Computed values

Calculations on NbRh5 (Cmmm) (+2.4% biaxial strain in the (001) plane, other dimensions held) with r2SCAN+SOC yield a density of states within about 0.2 eV of the Fermi level of 0.828 states/eV per atom, an energy relative to the unstrained cell of 29.48 meV/atom and a mean in-plane stress, positive in tension of 12.81 GPa.